Task: estimate the transition-state theory on optB88-vdW//r2SCAN+rVV10 (no better than guessing on published processes) result for the initial uptake of tricarbonyl(1,3-cyclohexadiene)ruthenium after the inhibitor bis(dimethylamino)dimethylsilane (100 Pa; a layer with a one-molecule gap in each cell wherever it stays, which leaves SiOCH with none) on uncovered Ru(0001) compared with a SiOCH surrogate, methylated amorphous SiO2 carrying 2.8 Si-bound CH3 and 1.4 OH per nm² (precursor supplied at 10 Pa) (remark: r2SCAN+rVV10 missed its lab check on sticking probabilities; first steps on ideal surfaces, not a film's selectivity; one patch of a glass that a learned potential made; the limits are for a further step that takes 1 s or no time; the slab may have a lower form; this approach missed its lab check on selectivity; uptake on Ru(0001) may be too high).
Answer: lower limit of log10 of the uptake rate on Ru(0001) over that on SiOCH (150 °C) 11.7, lower limit of log10 of the uptake rate on Ru(0001) over that on SiOCH (250 °C) 10.7, lower limit of log10 of the uptake rate on Ru(0001) over that on SiOCH (350 °C) 10.0, upper limit of log10 of the uptake rate on Ru(0001) over that on SiOCH (150 °C) 13.3, upper limit of log10 of the uptake rate on Ru(0001) over that on SiOCH (250 °C) 12.6 and upper limit of log10 of the uptake rate on Ru(0001) over that on SiOCH (350 °C) 11.4